According to DFT-r2SCAN, InAlPSb [Pm] has a formation energy from the elements of -0.3 eV per atom.
At the DFT-PBEsol level, BrClF₂KTi [#139] shows a formation energy from the elements of -2.5 eV per atom.
According to DFT-PBEsol, ordered LiMg₀.₅Zn₀.₅As [#115] ((2,2) superlattice) has a formation energy from the elements of -0.6 eV per atom.
According to MACE-MPA-0 (machine-learned potential), Mg2Zn5S7 [R3m] has a formation energy from the elements of -1.0 eV per atom.
At the vdW-DF-cx level, anatase O₂Ti [#141] shows a formation energy from the elements of -3.4 eV per atom. In the lab, it shows a formation enthalpy of -3.25 eV/atom (anatase, 298 K).
According to DFT-PBEsol, Mg2Y3Sn [P-3m1] has a formation energy from the elements of -0.4 eV per atom.
At the rSCAN level, ordered Na₁.₅Li₀.₅Se [#115] (remark: doubtful: it includes the strain energy of another functional's geometry) shows a formation energy from the elements of -1.3 eV per atom.
According to WC, NaBiTi2O6 [R3] (remark: doubtful: it includes the strain energy of another functional's geometry) has a formation energy from the elements of -2.6 eV per atom.
At the DFT (LDA) level, VAl [Cmmm] (remark: doubtful: it includes the strain energy of another functional's geometry) shows a formation energy from the elements of -0.2 eV per atom.
According to DFT-HSE06, AuLa₂Pt [#123] has a formation energy from the elements of -1.0 eV per atom.
According to DFT-PBEsol, Ta₂W₅ [#166] has a formation energy from the elements of -0.1 eV per atom.
According to BEEF-vdW, ordered CdS₀.₂Se₀.₈ [#82] has a formation energy from the elements of -0.6 eV per atom.
According to DFT-r2SCAN, α-IrV [#65] has a formation energy from the elements of -0.6 eV per atom.
According to PET-OMat-S (machine-learned potential), ordered Ta₀.₅Nb₀.₅WP₂ [#187] has a formation energy from the elements of -0.7 eV per atom.
According to LAK, HfRuC [P-62m] (remark: doubtful: it includes the strain energy of another functional's geometry) has a formation energy from the elements of -0.3 eV per atom.
At the DFT-r2SCAN level, BaIrF6 [R-3m] shows a formation energy from the elements of -2.7 eV per atom.
At the DFT (LDA) level, ordered Si₀.₅Ge₀.₅ [#156] shows a formation energy from the elements of 0.0 eV per atom.
At the DFT (LDA) level, ordered Sc₀.₂₅In₀.₅Al₀.₂₅N [#82] shows a formation energy from the elements of -1.0 eV per atom.
At the DFT-PBEsol level, O₆PtSeSr [#149] shows a formation energy from the elements of -1.3 eV per atom.
According to DFT-r2SCAN, CaMgH2N2 [Pnnm] has a formation energy from the elements of -0.7 eV per atom.
According to DFT-r2SCAN, Y3Zr2TiN6 [C2/m] has a formation energy from the elements of -1.9 eV per atom.
According to DFT-r2SCAN, CdPb₄S₅ [#87] has a formation energy from the elements of -0.7 eV per atom.
According to r2SCAN+D3(BJ)-ATM, Sr3As2O8 [R-3m] has a formation energy from the elements of -2.6 eV per atom. In experiments on it, the formation enthalpy is -3317.1 kJ/mol (298 K).
According to MACE-MPA-0 (machine-learned potential), BrHITl [#46] has a formation energy from the elements of -0.6 eV per atom.
According to DFT (LDA), HfS₆W₂ [#162] (remark: doubtful: it includes the strain energy of another functional's geometry) has a formation energy from the elements of -1.0 eV per atom.
According to DFT-r2SCAN, La3YNi4 [Cm] has a formation energy from the elements of -0.3 eV per atom.
At the DFT (LDA) level, AgPd₂Sn [#123] shows a formation energy from the elements of -0.3 eV per atom.
At the DFT-HSE06 level, RuRhP [F-43m] shows a formation energy from the elements of -0.7 eV per atom.
According to DFT (LDA), CuInZr [#194] (remark: doubtful: it includes the strain energy of another functional's geometry) has a formation energy from the elements of -0.3 eV per atom.
At the DFT-r2SCAN level, AsLu₂Te [#160] shows a formation energy from the elements of -1.5 eV per atom.
At the revTPSS level, AuGaTe2 [P3m1] (remark: doubtful: it includes the strain energy of another functional's geometry) shows a formation energy from the elements of 0.0 eV per atom.
At the SevenNet-l3i5+D3(BJ) (machine-learned potential) level, ordered InBr₂.₅Cl₀.₅ [#1] shows a formation energy from the elements of -1.1 eV per atom.